DFT results

DD-RSH-CAM predicts that B_{O} in B-Ta2O5 (C2/c) (on the 8f site with 2 Ta neighbours at a mean 1.92 Å) (remark: this charge state isn't settled) has a d_min(B–O), q = +5 of 1.40 Å, a B off-site displacement, q = +5 of 2.22 Å, a d_min(B–O), q = +3 of 1.35 Å, a B off-site displacement, q = +3 of 1.65 Å, a d_min(B–O), q = -1 of 1.39 Å and a B off-site displacement, q = -1 of 1.30 Å. DD-RSH-CAM gives B_{i} in monoclinic ZrO2 (P21/c) a d_min(B–O), q = -3 of 1.53 Å.